r2SCAN run on Ni-Sn compound Ni₅Sn₇ (#107) finished: density of states within about 0.4 eV of the Fermi energy = 0.413 states/eV per atom
r2SCAN+D3(BJ) run on As₈Se₃ (#166) finished: density of states within about 0.4 eV of the Fermi energy = 0.102 states/eV per atom
r2SCAN+SOC run on HfW₂TiSi₄ (hafnium tungsten titanium silicide) (#6), Ga atom occupying a Si lattice site (GaSi) (site 1 of 4), site fraction 1/16 finished: density of states within about 0.4 eV of the Fermi energy = 0.458 states/eV per atom
r2SCAN run on Co-Cu compound Co₁₁Cu₃ (#187), Au atom occupying a Cu lattice site (AuCu) (site 1 of 2), x_Au = 16.7% finished: density of states within about 0.4 eV of the Fermi energy = 0.752 states/eV per atom, spin polarization near the Fermi level = -64.34 %, total spin moment per cell = 39.04 μ_B, highest spin magnetic moment among all atomic sites = 1.933 μ_B
rev-vdW-DF2 run on SrPd₂GeP (#107) finished: density of states within about 0.4 eV of the Fermi energy = 0.494 states/eV per atom
TM run on Mo-W-Fe-Pt compound MoWFe₄Pt₆ (#139) finished: density of states within about 0.4 eV of the Fermi energy = 0.688 states/eV per atom, spin polarization near the Fermi level = -23.22 %, highest spin magnetic moment among all atomic sites = 3.036 μ_B
AM05 run on CaMg2Cu4 (I4/mmm), neutral Cu vacancy, 28-atom cell finished: density of states within about 0.4 eV of the Fermi energy = 0.391 states/eV per atom
r2SCAN run on Sr-Mg-In compound SrMg₆In₂ (#123) finished: density of states within about 0.4 eV of the Fermi energy = 0.385 states/eV per atom
LDA run on ZrTiTe₄ (zirconium titanium telluride) (#10), Sn atom occupying a Te lattice site (SnTe) (next to 1 Ti and 2 Zr), site fraction 1/16 finished: density of states within about 0.4 eV of the Fermi energy = 0.572 states/eV per atom
AM05 run on YBiSe (P4/nmm), S substituting for Se, 12.5% S (remark: doubtful: the k-mesh, or the interpolation on it, may be too coarse) finished: density of states within about 0.4 eV of the Fermi energy = 0.160 states/eV per atom
HSEsol run on TiTe₂ (titanium(IV) telluride) (#186) (remark: doubtful) finished: density of states within about 0.4 eV of the Fermi energy = 0.273 states/eV per atom
optB88-vdW run on Ti₂PdSiGe (#26) finished: density of states within about 0.4 eV of the Fermi energy = 0.660 states/eV per atom